First-principles data

Bi2 La4 O9 (P1, no. 1), carriers: electrons
functional: HSE
least vertical distance from the electrons' band to the next, near its edge, in HSE06, up to 5 eV: 0.24 eV